Compound & Symmetry & Case & Functional & Result \\
\hline
RbBiP2Se6 & P312, #149 & element: Rb & PET-OMAD, harmonic (on a structure that the potential relaxed and DFT didn't) & lowest Γ-point optical phonon frequency from a machine-learned potential (negative if imaginary) -34 cm^-1; MLIP highest zone-center phonon frequency without the non-analytical correction 438 cm^-1; lowest cell-doubling zone-boundary phonon frequency (MLIP, imaginary modes shown as negative) -31 cm^-1; frequency of the most unstable phonon mode with a machine-learned interatomic potential (negative, or 0 if all modes are stable) -34 cm^-1; highest phonon wavenumber calculated with a machine-learning force field 461 cm^-1 \\
Ta3Mo3BeSn2 & P-62m, #189 & element: Sn & a learned potential, harmonic, on a structure that the potential relaxed and DFT didn't & lowest Γ-point optical phonon frequency from a machine-learned potential (negative if imaginary) 83 cm^-1; MLIP highest zone-center phonon frequency without the non-analytical correction 611 cm^-1; lowest cell-doubling zone-boundary phonon frequency (MLIP, imaginary modes shown as negative) 44 cm^-1; frequency of the most unstable phonon mode with a machine-learned interatomic potential (negative, or 0 if all modes are stable) 0 cm^-1; highest phonon wavenumber calculated with a machine-learning force field 617 cm^-1; average phonon frequency from a machine-learning interatomic potential 207 cm^-1 \\